Q: What does HSE06 give for the oxygen vacancy near the interface between a HfO₂/SiO₂ stack and Si₀.₇₅Ge₀.₂₅(001) strained to the silicon lattice (1.2 Å into the amorphous SiO2 from interface 1, the upper (001) face of Si0.75Ge0.25 against SiO2, total charge +1, reaction: among the atoms of Si-H-Si, a step that breaks Si-H and forms O-H) (remark: one path at one site in one model; a more direct path may be much lower; the products have a lower arrangement; not checked against measurements)?
A: The reverse activation energy is 1.21 eV.

Q: What does r2SCAN+rVV10 give for the etch step (*O)2SiF2 + HF(g) + HF(g) → (*O)SiF3 + *OH + HF(g) (HF breaking the Si-O back bond, with a second HF as the proton's relay) on hydroxylated α-quartz SiO₂(0001) with 9.7 geminal silanols per nm² (1.44 nm^2 surface supercell) (remark: this method missed its lab check on barriers; a higher saddle may lie on the way; the saddle covers only a later part of the step; the saddle covers only part of the step)?
A: The reverse barrier height referenced to the adsorbed products is 0.71 eV.

Q: What does r2SCAN give for near-interface oxygen vacancy in a-HfO₂/a-InGaZnO₄ (6.7 Å into the amorphous InGaZnO4 from interface 2, total charge +2, reaction: H in the O vacancy + H on a nearby anion → the vacancy + H2) (remark: one path at one site in one model; the H2 is bound to the site; the end is hardly a minimum; not checked against measurements)?
A: The reverse activation energy is 0.01 eV.

Q: What does rev-vdW-DF2//r2SCAN+rVV10 give for the etch step (*Si)SnF3 + HF(g) → *SiH + SnF4(g) (HF breaking the last Sn-Si back bond; once the site has reacted with 2 F2; Sn in place of the reacting Si atom) on Si(100)-(2×1), with one F on each dimer atom (1.18 nm² cell) (remark: r2SCAN+rVV10 missed its lab check on barriers; may include the relief of strain in an etched pit)?
A: The reverse activation barrier with respect to the adsorbed final state is 1.05 eV.

Task: estimate the rev-vdW-DF2//r2SCAN+rVV10 result for the ligand transfer O* + CCl4 → O-CCl3* + Cl*, which hands Cl to a top Al atom (originally bonded to 3 O) on bare α-Al2O3(0001) (1.37 nm² cell) (remark: not checked against measurements; other bonds change too; the saddle may be that of another motion).
Answer: reverse activation energy 2.53 eV

Task: estimate the LC-ωPBE result for a Si dangling bond (three C back bonds) near the interface of SiO₂ with the polar faces of 4H-SiC (0.8 Å into the 4H-SiC from interface 1, the Si face, (0001), of 4H-SiC against SiO2, total charge 0, reaction: Si• + NH3 → Si-NH2 + H) (remark: one path at one site in one model; an end point may not be fully relaxed; more than one step, with one saddle converged; not checked against measurements).
Answer: reverse activation energy 0.49 eV

Task: estimate the HSE06-D3(BJ)//r2SCAN+rVV10 result for the ligand transfer F* + Hacac → acac* + HF, which hands acac to a top Al atom (originally bonded to 4 F and 2 O) on amorphous AlOF model (1.39 nm^2 surface supercell) (remark: r2SCAN+rVV10 missed its lab check on barriers; a higher saddle may lie on the way; a lower path may exist; one site of one small amorphous model; other bonds change too; the barrier may be largely the molecule's release from another site; the starting site has a lower form).
Answer: reverse barrier height referenced to the adsorbed products 0.14 eV

Task: estimate the HSE06 result for near-interface oxygen vacancy in a-HfO₂/a-InGa₃Zn₂O₈ (0.1 Å into the amorphous HfO2 from interface 2, total charge +1, reaction: H in the O vacancy → the vacancy + H on a nearby anion) (remark: one path at one site in one model; the products have a lower arrangement; not checked against measurements).
Answer: reverse activation energy 0.30 eV and reaction energy 1.11 eV